First-principles data

bare Mo(110), reaction MoCl5 → MoCl4* + Cl* at a full inhibitor layer of octylphosphonic acid (bound by OctPO3H2 → PC8H18O3* + ½ H2; 5.9 per nm²), less one molecule per cell,, 1.54 nm² cell / rev-vdW-DF2//r²SCAN+rVV10 (remark: not checked against measurements; a product has no bond to the surface, and might desorb; the reference layer relaxed to a lower form) / reaction energy (from the separated reactants to the adsorbed products): -1.30 eV
clean tungsten (110) surface, reaction Hf(NMe2)4 → Hf(NMe2)3* + NMe2* (Hf(NMe2)4 = tetrakis(dimethylamido)hafnium) at a full inhibitor layer of diethyl disulfide (bound by Et2S2 → 2 C2H5S*; 2.7 per nm²), less one molecule per cell,, 1.48 nm² supercell, gas pressure 10 Pa / transition-state theory on optB88-vdW//r²SCAN+rVV10 (remark: not checked against measurements; an unconfirmed saddle; the inhibitors move aside, over an unknown barrier; the product can fall back, so it assumes a further step that takes 1 s; the reference layer relaxed to a lower form; with estimated vibrations) / log10 of the net rate per site in s⁻¹, ignoring competing reactions (150 °C): -11.4 / log10 of the net rate per site in s⁻¹, ignoring competing reactions (250 °C): -13.0 / log10 of the net rate per site in s⁻¹, ignoring competing reactions (350 °C): -14.1
clean ruthenium (0001) surface, reaction Hf(NMe2)4 → C8H23HfN4* + H* (by C-H scission; Hf(NMe2)4 = tetrakis(dimethylamido)hafnium) at a full inhibitor layer of 1,2-ethanedithiol (bound by ethanedithiol → C2H5S2* + ½ H2; 3.2 per nm²), less one molecule per cell,, 1.57 nm² supercell, gas pressure 10 Pa / transition-state theory on r²SCAN+rVV10 (remark: not checked against measurements; assumes that the H is carried off; with estimated vibrations) / log10 of the net rate per site in s⁻¹, ignoring competing reactions (150 °C): -1.8 / log10 of the net rate per site in s⁻¹, ignoring competing reactions (250 °C): -2.8 / log10 of the net rate per site in s⁻¹, ignoring competing reactions (350 °C): -3.4
bare TiN(100) slab, dicarbonyl(cyclopentadienyl)(ethyl)ruthenium adsorbed on a full inhibitor layer of acetic acid (bound by AcOH → C2H3O2* + ½ H2; 5.6 per nm²), less one molecule per cell,, simulation cell cross-section 1.78 nm² / rev-vdW-DF2//r²SCAN+rVV10 (remark: not checked against measurements) / molecular adsorption energy (negative if bound): -1.04 eV
amorphous Al2O3 with 7.2 OH per nm², reaction O-H* + MoO2(acac)2 → O-MoO2(acac)* + Hacac (MoO2(acac)2 = bis(acetylacetonato)dioxomolybdenum) at a full inhibitor layer of (dimethylamino)trimethylsilane (bound by SiMe3(NMe2) + H* → SiC3H9* + C2H7N; 2.7 per nm²), less one molecule per cell,, 1.11 nm² cell, gas at 10 Pa / transition-state theory on HSE06-D3(BJ)//r²SCAN+rVV10 (remark: not checked against measurements; crowded by its periodic images; one patch of a glass that a learned potential made; the slab has a lower form; with estimated vibrations) / log10 of the net rate per site in s⁻¹, ignoring competing reactions (150 °C): 1.0 / log10 of the net rate per site in s⁻¹, ignoring competing reactions (250 °C): 2.0 / log10 of the net rate per site in s⁻¹, ignoring competing reactions (350 °C): 1.1
a-HfO2 with a surface OH coverage of 6.7 per nm², reaction O-H* + ZrCl4 → O-ZrCl3* + HCl at a full inhibitor layer of aniline (bound by aniline + OH* → C6H6N* + H2O; 4.2 per nm²), 1.19 nm² supercell, gas pressure 10 Pa / transition-state theory on optB88-vdW//r²SCAN+rVV10 (remark: not checked against measurements; one patch of a glass that a learned potential made; with estimated vibrations) / log10 of the net rate per site in s⁻¹, ignoring competing reactions (150 °C): -8.0 / log10 of the net rate per site in s⁻¹, ignoring competing reactions (250 °C): -6.8 / log10 of the net rate per site in s⁻¹, ignoring competing reactions (350 °C): -6.0
amorphous SiO2 with 4.1 OH per nm², reaction [C6H6O3P]* + Ru(tmm)(CO)3 → [C6H6O3P]Ru(tmm)(CO)2* + CO (Ru(tmm)(CO)3 = tricarbonyl(trimethylenemethane)ruthenium) at a full inhibitor layer of phenylphosphonic acid (bound by PhPO3H2 + OH* → PC6H6O3* + H2O; 3.4 per nm²), 1.45 nm² cell / rev-vdW-DF2//r²SCAN+rVV10 (remark: not checked against measurements; one patch of a glass that a learned potential made; the slab has a lower form) / reaction energy (from the separated reactants to the adsorbed products): 1.09 eV / reaction energy (from the separated reactants to the separated products): 1.24 eV
disordered RuO2 layer on Ru(0001), with 3.8 OH per nm² (a model of ruthenium's native oxide), reaction MoCl5 → MoCl4* + Cl* at a full inhibitor layer of acetylacetone (enol) (bound by Hacac + OH* → C5H7O2* + H2O; 2.5 per nm²), less one molecule per cell,, 1.57 nm² cell, gas at 10 Pa / transition-state theory on rev-vdW-DF2//r²SCAN+rVV10 (remark: not checked against measurements; a structure isn't fully relaxed; its electronic state is in doubt; one patch of a glass that a learned potential made; with estimated vibrations) / log10 of the reverse rate constant in s⁻¹ (400 °C): 5.9
a-Si3N4 with an areal density of 4.3 per nm² for NH2 and 4.3 per nm² for NH, reaction N-H* + Ru(EtCp)(NC4H4) → N-Ru(EtCp)* + pyrrole (Ru(EtCp)(NC4H4) = (ethylcyclopentadienyl)(pyrrolyl)ruthenium), 1.16 nm² supercell, gas pressure 10 Pa / transition-state theory on HSE06-D3(BJ)//r²SCAN+rVV10 (remark: r2SCAN+rVV10 missed its lab check on sticking probabilities; its edge-sharing tetrahedra may be unusually reactive; one patch of a glass that a learned potential made; the slab has a lower form) / log10 of the reaction probability per collision (250 °C): -8.4
clean copper (111) surface, reaction Si2Cl6 → Si(SiCl3)Cl2* + Cl* at a full inhibitor layer of aniline (bound by aniline → C6H6N* + ½ H2; 5.4 per nm²), less one molecule per cell,, simulation cell cross-section 1.48 nm² / rev-vdW-DF2//r²SCAN+rVV10 (remark: not checked against measurements) / transition-state energy (relative to the separated reactants): 1.56 eV / activation barrier (from the adsorbed state): 1.87 eV / shift of the transition-state energy by the inhibitor (inhibited less uninhibited surface, each at its best site): 1.30 eV / reaction energy (from the separated reactants to the adsorbed products): -0.35 eV
Si(100) (2×1) reconstructed surface with every dimer atom capped by one Cl, reaction MoOCl4 → MoOCl4 (which only trades Cl with the surface, and is left with no bond to it), 1.18 nm² supercell, gas pressure 10 Pa / transition-state theory on optB88-vdW//r²SCAN+rVV10 (remark: r2SCAN+rVV10 missed its lab check on sticking probabilities; the saddle covers only part of the step) / Arrhenius activation energy of the reaction from the adsorbed state (250 °C): 0.96 eV / log10 of the rate constant of the reaction from the adsorbed state in s⁻¹ (250 °C): 2.5 / log10 of the forward rate per site in s⁻¹, ignoring the reverse reaction (250 °C): -5.4
amorphous MoO3 with 4.1 OH per nm² (a model of molybdenum's native oxide), carrying the product of O-H* + Ru(acac)3 → O-Ru(acac)2* + Hacac, reaction Ru(acac)2* + H2 → RuH(acac)* + Hacac, 1.46 nm² supercell, gas pressure 10 Pa / transition-state theory on optB88-vdW//r²SCAN+rVV10 (remark: not checked against measurements; one patch of a glass that a learned potential made; the precursor's own reaction is doubtful) / Arrhenius activation energy of the reaction from the adsorbed state (250 °C): 1.45 eV / log10 of the rate constant of the reaction from the adsorbed state in s⁻¹ (250 °C): -4.0 / log10 of the reverse rate constant in s⁻¹ (250 °C): 2.7 / Arrhenius activation energy of desorption of the gaseous product (250 °C): 1.94 eV / log10 of the rate constant of desorption of the gaseous product in s⁻¹ (250 °C): 0.0 / log10 of the reaction probability per collision (250 °C): -18.6
bare NiAl(110) slab, reaction Hf(NMe2)4 → Hf(NMe2)3* + NMe2* (Hf(NMe2)4 = tetrakis(dimethylamido)hafnium) at a full inhibitor layer of butanethiol (bound by BuSH → C4H9S* + ½ H2; 6.5 per nm²), 0.92 nm² supercell, gas pressure 10 Pa / transition-state theory on r²SCAN+rVV10 (remark: not checked against measurements; a product has no bond to the surface, and might desorb; a surface atom is drawn up, over an unknown barrier; an inhibitor lifts off the surface, over an unknown barrier; an unconfirmed saddle; crowded by its periodic images; includes a rearrangement of the surface; the product can fall back, so it assumes a further step that takes 1 s; with estimated vibrations) / log10 of the net rate per site in s⁻¹, ignoring competing reactions (150 °C): -37.6 / log10 of the net rate per site in s⁻¹, ignoring competing reactions (250 °C): -34.2 / log10 of the net rate per site in s⁻¹, ignoring competing reactions (350 °C): -31.9
theta-TaN(0001), NH-terminated, with NH filling all sites of the next N layer, MoO2Cl2 adsorbed, simulation cell cross-section 0.89 nm² / r²SCAN+rVV10 (remark: crowded by its periodic images; the adsorbed molecule is an ion) / shortest distance from the molecule's O to the surface's H: 2.19 Å / net Bader charge of the adsorbed molecule: -0.51 e
clean rhodium (111) surface, reaction HfCl4 → HfCl3* + Cl* at a full inhibitor layer of butanethiol (bound by BuSH → C4H9S* + ½ H2; 7.0 per nm²), less one molecule per cell,, simulation cell cross-section 0.99 nm² / r²SCAN+rVV10 (remark: not checked against measurements; r2SCAN+rVV10's magnetism here may be an artefact; the inhibitors move aside, over an unknown barrier; the reference layer relaxed to a lower form; the top may be a constrained point on the way into the layer) / transition-state energy (relative to the separated reactants): 2.65 eV / shift of the transition-state energy by the inhibitor (inhibited less uninhibited surface, each at its best site): 5.12 eV
TiN(111), with a full layer of NH in the places of the next N versus amorphous SiO2 with 4.1 OH per nm², initial uptake of bis(cyclopentadienyl)ruthenium with no inhibitor, precursor at 10 Pa / transition-state theory on optB88-vdW//r²SCAN+rVV10 (no better than guessing on published processes) (remark: r2SCAN+rVV10 missed its lab check on sticking probabilities; first steps on ideal surfaces, not a film's selectivity; one patch of a glass that a learned potential made; the slab has a lower form; this approach missed its lab check on selectivity) / log10 of the uptake rate on NH-covered TiN over that on SiO2 (150 °C): -15.1 / log10 of the uptake rate on NH-covered TiN over that on SiO2 (250 °C): -12.9 / log10 of the uptake rate on NH-covered TiN over that on SiO2 (350 °C): -11.4